Simulation summary

1. Ge(110), with one H on each top Ge atom, after adsorbing 0.7 O per nm², 1.36 nm² cell: r2SCAN+rVV10 (remark: this method missed its lab check on level shifts) highest occupied level of the slab's upper half (relative to vacuum) -4.58 eV, lowest unoccupied level of the slab's upper half (relative to vacuum) -3.56 eV
2. scission of the Hf–O linkage in Hf(OH)$_3$–OAl(OH)$_2$(H$_2$O) (cluster representing doped or mixed HfO$_2$) by H$_2$O$_2$ in water, with no O–O cleavage of the etchant, microsolvated by 3 extra waters, 1 mol/L etchant, metal binds the entering ligand first: LC-ωPBE-D3(BJ)/SMD//B3LYP-D4 (remark: this method missed its lab check; includes the metal's uptake of water; the metal may hold too few waters; forms with a further bridge, which can be much lower, were left out) Gibbs energy of the first transition state relative to the separated reactants (Hf-O forms, 25 °C) -46.2 kJ/mol, Gibbs energy of the third transition state relative to the separated reactants (3 H transfers, 25 °C) -55.7 kJ/mol
3. an extra Co atom in amorphous MgSiO3, charge 0, mean over cells: HSE06 on r2SCAN geometries (remark: not checked against measurements; a learned potential made the glass; an electronic state is unsure) barrier to migrate 10 Å from its lowest site 1.56 eV
4. 4H-silicon carbide, S$_\text{C}$–Ge$_\text{Si}$ complex, on the C h site and the Si h site, net spin polarization 0 μB in the +2 charge state and 1 μB in the +1 charge state: HSE06 (remark: the pair isn't bound at some charges) transition level above valence band (+2/+1) 2.60 eV, transition level below conduction band (+2/+1) 0.54 eV
5. α-cristobalite SiO$_2$(101) surface with 4.9 single silanol groups/nm², reaction O-Ge(OMe)3* + H2O → O-Ge(OH)(OMe)2* + MeOH (co-reactant's ligand exchange; following O-H* + Ge(OMe)4 → O-Ge(OMe)3* + MeOH; the grafted Ge is bonded to one O of the surface), lateral cell size 1.63 nm²: transition-state theory on HSE06-D3(BJ)//r2SCAN+rVV10 (remark: r2SCAN+rVV10 missed its lab check on barriers; a higher saddle may lie on the way) log10 of the rate of crossing the barrier in s⁻¹ (from the gas at 1 Torr, per free site, 100 °C) -0.8, log10 of the rate of crossing the barrier in s⁻¹ (from the gas at 1 Torr, per free site, 200 °C) -0.2, log10 of the rate of crossing the barrier in s⁻¹ (from the gas at 1 Torr, per free site, 300 °C) 0.2, log10 of the rate of crossing the barrier in s⁻¹ (from the gas at 1 Torr, per free site, 400 °C) 0.5, log10 of the rate constant of crossing the barrier in s⁻¹ (from the adsorbed state, 100 °C) 1.0, log10 of the rate constant of crossing the barrier in s⁻¹ (from the adsorbed state, 200 °C) 3.5
6. wurtzite AlN with Sr on 25% of the cation sites and Sn on 25% of the cation sites, stress-free, one quasi-random Al24Sr12Sn12N48 cell, single domain: r2SCAN+rVV10 (remark: not checked against measurements; the gap is narrow, which makes responses unsure) elastic constant C11 194 GPa, elastic constant C12 100 GPa, elastic constant C13 83 GPa, elastic constant C33 207 GPa, elastic constant C44 57 GPa
7. zinc-blende gallium(III) arsenide, Ga$_\text{As}$–C$_\text{As}$ complex, charge 0, spin 1/2, about Cs symmetry, nucleus: Ga with 4 As at 2.45 to 2.48 Å, 6.04 Å from the atom with the most spin, mean of 2 alike: r2SCAN on HSE06 geometries (remark: probably depends on the cell's size; the isotropic part lacks core polarization; in a test radical the isotropic part was over 25% off the all-electron value) isotropic ⁶⁹Ga hyperfine coupling a 17.2 MHz, axial ⁶⁹Ga hyperfine coupling b (A∥ = a + 2b) 4.73 MHz
8. (111)-oriented silicon with its outermost atoms capped 1:1 by CH$_3$, Xe atom (no bond to the surface) of reacted XeF2 (split into Xe (with no bond to the surface), CH3F (with CH3 from the slab, with no bond to the surface) and F (on Si)), coverage = 0.87/nm2: HSE06 ΔSCF on r2SCAN+rVV10 geometries (remark: not checked against measurements; other products may be lower) core-level Xe 3d5/2 binding-energy shift (relative to Xe bonded to 2 F in gaseous XeF2) -4.53 eV
9. zircon-type ZrSiO$_4$, La$_\text{Zr}$–F$_\text{O}$ complex, charge +1, spin 1/2, about C1 symmetry, nucleus: O with 1 Si at 1.60 Å, 1 Zr at 2.14 Å and 1 La at 2.45 Å, 2.43 Å from the atom with the most spin: HSE06 (remark: the defect's images may have set the spin's place) principal ¹⁷O hyperfine value (smallest in size) 9.33 MHz, principal ¹⁷O hyperfine value (middle in size) 9.52 MHz, principal ¹⁷O hyperfine value (largest in size) -33.5 MHz, core-polarization part of the isotropic ¹⁷O hyperfine coupling 12.0 MHz
10. NbN in P-6m2, Ir on N's site: RPBE on r2SCAN geometries (remark: not checked against measurements) solution energy (against bulk Ir and N2) 8.52 eV
11. reaction chd* → cyclo[CH2CHCHCHCHCH]* + H* on Ru(0001) precovered with 0.6 cymene per nm², 1.59 nm² cell, chd: 1,3-cyclohexadiene, cymene: p-cymene: rev-vdW-DF2 (remark: this method missed its lab check on clean surfaces' barriers; any barrier to entering the layer is left out; the top lies below the separated reactants or products) energy of the transition state relative to the gas-phase reactant -2.21 eV
12. CHOH(ads) on Rh(111) precovered with cyclopentadienyl (Cp) groups at 1.9 per nm², lateral cell area: 1.57 nm²: rev-vdW-DF2 shortest bond from adsorbate C to surface Rh 2.03 Å, C-H bond length within the adsorbate 1.11 Å, C-O bond length within the adsorbate 1.37 Å, O-H bond length within the adsorbate 0.99 Å
13. amorphous In-Ga-Zn oxide (In:Ga:Zn = 2:1:2), Zn atom (bonded to 4 O at 1.85 to 2.08 Å), defect-free, quenched sample 5: r2SCAN (remark: such values missed their lab check; a learned potential made the glass) quadrupole coupling C_Q of ⁶⁷Zn -30.3 MHz, field-gradient asymmetry η 0.59
14. β-phase Si$_3$N$_4$(0001), clean and reconstructed, one impact of a neutral 25 eV H atom, incidence along the surface normal, impact parameter 1.78 Å with respect to N at 0.8 Å depth and 0.46 Å with respect to Si at 1.9 Å depth, surface temperature 0 K, depth counted downward from the top host atom: r2SCAN molecular dynamics (remark: one trajectory, not a mean) distance from the projectile to its nearest atom (at 0.1 fs) 2.86 Å, distance from the projectile to its nearest atom (at 1 fs) 2.40 Å, distance from the projectile to its nearest atom (at 1.9 fs) 2.03 Å, distance from the projectile to its nearest atom (at 2.9 fs) 1.50 Å, distance from the projectile to its nearest atom (at 3.8 fs) 0.94 Å, distance from the projectile to its nearest atom (at 4.4 fs) 0.79 Å
15. surface reaction CH$_4$* → CH$_3$* + H* over θ-CuAl$_2$(101) (Al/Cu termination): harmonic transition-state theory on RPBE//rev-vdW-DF2 log10 of the forward rate constant in s⁻¹ (200 °C) -7.4, log10 of the forward rate constant in s⁻¹ (300 °C) -4.3, log10 of the forward rate constant in s⁻¹ (400 °C) -2.1, log10 of the backward rate constant in s⁻¹ (300 °C, per site at unit coverages) 0.4, log10 of the reaction probability per collision from the gas (300 °C) -17.1
16. wurtzite GaN in P63mc, Li on Ga's site next to Si on Ga's site, charge 0, spin 1/2, about Cs symmetry, nucleus: N with 4 Ga at 1.95 Å, 3.0 Å from the atom with the most spin: HSE06 isotropic ¹⁴N hyperfine coupling a 3.92 MHz, axial ¹⁴N hyperfine coupling b (A∥ = a + 2b) 2.51 MHz, quadrupole coupling eQVzz/h of ¹⁴N 0.28 MHz, field-gradient asymmetry η 0.29, net spin on the atom (in its Voronoi cell) 0.044 electrons, net s spin on the atom (in its PAW sphere) 0.002 electrons
17. w-aluminum nitride, Mo$_\text{Al}$ defect, μ$_{tot}$(q = +3) = 0 μB, μ$_{tot}$(q = +2) = 1 μB: HISS (remark: such barriers missed their lab check, and real ones can be far lower) classical capture barrier from the configuration-coordinate curves (hole capture at charge +2) 0.03 eV, Marcus capture barrier (hole capture at charge +2) 0.03 eV
18. gaseous POF3, name: phosphoryl fluoride: binary-encounter-Bethe (BEB) theory on G0W0 levels//ωB97X-D3(BJ) (remark: not checked against measurements) total electron-impact ionization cross section at 200 eV 6.35 Å², total electron-impact ionization cross section at 500 eV 4.19 Å², total electron-impact ionization cross section at 1000 eV 2.67 Å²
19. uncoated beta-Ga$_2$O$_3$(010), ordered monolayer of the alcohol C12H26O (R-OH → RO* + H*, R = dodecyl, H* on a surface anion): r2SCAN+rVV10 on rev-vdW-DF2 geometries (remark: this kind of calculation missed its lab check; at one density or more, includes a rearrangement of the surface) packing density with the lowest energy per molecule (out of 1.46, 2.91 and 4.37) 1.46 molecules/nm²
20. molybdenum disulphide (MoS$_2$), recoil event initiated on the molybdenum sublattice, 2H stacking, CN = 6 (S), 150-atom cell, 0 K, cell parameters from r2SCAN+rVV10, launched in the [0.69 0.31 -1 -0.51] direction, 31° off the nearest bond, miss distance 1.2 Å from the S atom 2.1 Å in front: r2SCAN molecular dynamics (remark: not checked against measurements; from the kinematics of one head-on collision with a free atom) minimum H ion energy to give the threshold recoil (for any lasting damage) 525 eV, minimum He ion energy to give the threshold recoil (for any lasting damage) 140 eV, minimum B ion energy to give the threshold recoil (for any lasting damage) 59.3 eV, minimum F ion energy to give the threshold recoil (for any lasting damage) 39.1 eV, minimum Ar ion energy to give the threshold recoil (for any lasting damage) 26.0 eV, minimum As ion energy to give the threshold recoil (for any lasting damage) 21.9 eV
21. bare WC(0001), ending in W, ordered monolayer of the carboxylic acid C19H38O2 (R-COOH → RCOO* + ½ H2, R = octadecyl), 4.55 molecules per nm², 1 per cell: BEEF-vdW on rev-vdW-DF2 geometries (remark: this kind of calculation missed its lab check; such changes were mostly too negative; a carboxylate has bent over, and binds through its carbon too) change in work function on coating -0.49 eV
22. antimony(III) telluride (Sb$_2$Te$_3$), recoil event initiated on the tellurium sublattice, Bi2Te3-type, 3 Sb nearest neighbours, 140 atoms, 0 K, lattice fixed at r2SCAN+rVV10, PKA launched about 3° off [11$\bar{2}$0], 42° away from a bonded neighbour, passing 0.2 Å from the Te atom lying 4.3 Å ahead: r2SCAN molecular dynamics (remark: not checked against measurements; the damage lies in a narrow window, as a stronger kick left none; from the kinematics of one head-on collision with a free atom) minimum Xe ion energy to give the threshold recoil (for any lasting damage) 7.93 eV, minimum electron energy to give the threshold recoil (for any lasting damage) 345 keV
23. amorphous In-Ga-Zn oxide (In:Ga:Zn = 1:4:1), O atom (bonded to 3 Ga; 2.94 Å from the defect) at interstitial H (charge -1; as a hydroxyl; nearest metals Zn at 2.4 Å, Ga at 2.5 Å, In at 2.6 Å, Zn at 2.7 Å and Zn at 2.7 Å): r2SCAN (remark: not checked against measurements; a learned potential made the glass; it may ionize in a larger cell; metals trap two of the electrons, and in HSE06 such forms are almost never as stable as charge +1; without the cell's charged background, about 0.2 eV higher per unit of positive charge; with the core hole its sign may differ) initial-state O 1s binding-energy shift (relative to its element's mean in the defect-free film) 0.69 eV, initial-state O 1s binding-energy shift (relative to the same atom without the defect) 0.82 eV
24. thermal ALD of copper on a Cu(111) surface from Cu(hfac)2 (hfac = hexafluoroacetylacetonate) followed by N$_2$H$_4$, doses: 10 Pa for 2 s then 100 Pa for 10 s, with 5 s purges, hfac: hexafluoroacetylacetonate: a mean-field microkinetic model on rev-vdW-DF2 (worse than guessing on published processes) (remark: this model missed its lab check; the precursor already loosens a ligand as it lands; the model has no sink for the precursor's carbon, so any that stays limits growth; no growth of Cu, with solid C favoured; that may be false, as this functional puts deposition too far uphill; not yet steady) net Cu growth per cycle (100 °C) 0.027 atoms/nm²
25. amorphous Ga-Zn oxide (Ga:Zn = 5:1), O atom (bonded to 3 Ga; 2.62 Å from the defect) at interstitial H (charge -1; as H on metal; nearest metals Ga at 1.6 Å, Ga at 2.3 Å, Ga at 2.8 Å, Ga at 2.9 Å and Zn at 3.0 Å): HSE06 on r2SCAN geometries (remark: such values missed their lab check; a learned potential made the glass; usually not the lowest form at this charge) quadrupole coupling C_Q of ¹⁷O 5.62 MHz
26. osmium (Os) in P6$_3$/mmc, #194, La$_\text{Os}$ defect: r2SCAN (remark: not checked against measurements; may not be converged with the cell's size) solution energy (against bulk La) 4.86 eV
27. [Te(C$_4$H$_2$O$_6$)(OH)$_4$]²⁻ anion in water, octahedral, singlet, ligand bound by 2 alcohol O; ligand, in any protonation state: L-tartrate: ωB97M-V/SMD//B3LYP-D4 with no outer waters HOMO energy -9.317 eV, LUMO energy (may be a diffuse state) -0.216 eV, continuum solvation energy -771.7 kJ/mol, dipole moment (about the center of mass) 15.45 D
28. amorphous InGaO_x (In/Ga = 1/2), Ga atom (with a share of the trapped electrons; neighbours O at 1.84, 1.89 and 2.00 Å; nearest metal Ga at 2.47 Å; 1.57 Å from the defect) at an O vacancy (charge 0; the missing O was bonded to 2 Ga; nearest metals Ga at 1.6 Å, Ga at 1.7 Å, Ga at 2.6 Å, In at 3.3 Å and In at 3.5 Å): LAK ΔSCF on r2SCAN geometries (remark: not checked against measurements; a learned potential made the glass) core-level Ga 2p binding-energy shift (relative to its element's mean in the defect-free film) -0.30 eV
29. Er-doped polar orthorhombic Hf$_{0.5}$Zr$_{0.5}$O$_2$ (Pca2₁) with Er on 6.25% of cation sites and charge-compensating vacancies on 1.56% of O sites, Hf$_{15}$Zr$_{15}$Er$_2$O$_{63}$ SQS (one configuration), (001) film strained biaxially by 0%, collective polarization reversal, anions crossing the cation planes, Pbcm-mediated: LDA (remark: not checked against measurements) switching barrier 150.3 meV per formula unit, energy of the reversed state relative to the start, with the dopants left in place 2.8 meV per formula unit, spontaneous polarization (half the charge switched along c) 66.4 μC/cm²
30. bare a-HfO$_2$, C atom (in C2H5O; bonded to 3 H and C) of reacted EtOH (split into C2H5O (on Hf) and H (on O)), coverage = 0.84/nm2: HSE06 ΔSCF on r2SCAN+rVV10 geometries (remark: its lab check passed, but had no case like this; one small patch, and a learned potential made the glass; other products may be lower) core-level C 1s binding energy (from the vacuum level of the adsorbate-free surface, calibrated to one measured line) 290.24 eV
31. N migration toward the interior of Ti$_5$Si$_3$ at its Si/Ti-terminated (0001) facet, 2.1 N atoms/nm², from the lowest-energy site within 2.15 Å below the surface to the lowest-energy site at a depth of 2.15–4.3 Å: r2SCAN+rVV10 on rescaled rev-vdW-DF2 geometries (remark: not checked against measurements; the slab may have a lower magnetic state) overall barrier (without zero-point energy) 3.59 eV
32. zinc on the hafnium site near the interface of a-HfO$_2$ on a-InGa$_3$Zn$_2$O$_8$, distance to interface 1 = 1.7 Å, in a-HfO$_2$, O coordination number 6: HSE06 (remark: one site in one model) net spin moment (charge state -1) 1 μB, length of the Zn atom's shortest bond, to O (charge state -1) 1.972 Å, intrinsic atomic orbital (IAO) charge of the Zn atom (charge state -1) 1.51 e, largest Hirshfeld spin of one atom, on O (charge state -1) 0.71 μB